Calculated properties

Calculations on a neutral Cd-on-Te antisite defect (Cd_{Te}) (site 3 of 5) in Zn3Cd2Te5 (R3m, #160) (40-atom cell, from the pure elements) with PBEsol yield a formation energy E_f of 2.8 eV.
Calculations on a neutral Pt vacancy defect (v_{Pt}) in D019 PtCo3 (24-atom cell, Pt-rich) with HSE06 (remark: doubtful: it includes the strain energy of another functional's geometry) yield a formation energy E_f of 0.8 eV.
With r²SCAN+D3(BJ), we obtain for MoTa4Se10 (Cm, #8) an a of 5.925 angstrom, a b of 3.421 angstrom and a c-axis length of 32.17 angstrom.
Calculations on the (100) surface of Ta3Al2 (P4/mbm) (13.8 Å film) with MGGAC yield a DOS within ~0.2 eV of EF of 0.513 states/eV per atom.
Calculations on the (0001) face of α-Ga2O3 (R-3c, #167) (4.5 Å film) with r2SCAN yield an average nearest-neighbor distance of 1.825 angstrom, a vertical distance between the film's topmost and bottommost nuclei of 2.833 angstrom and a closest atom–atom distance of 1.788 angstrom.
With r2SCAN, we obtain for IrY2Ge (P21/m, #11) a closest atom–atom distance of 2.653 angstrom.
With HSE06, we obtain for a neutral interstitial H atom (H_{i}) in Pd3Pt (I4/mmm, #139) (32-atom cell) a DOS within ~0.4 eV of EF of 1.197 states/eV per atom.
With SCAN, we obtain for a neutral As vacancy (site 2 of 3) in Al6PAs3Sb2 (Pm) (24-atom cell, from the pure elements) (remark: doubtful: it includes the strain energy of another functional's geometry) a formation energy E_f of 3.9 eV.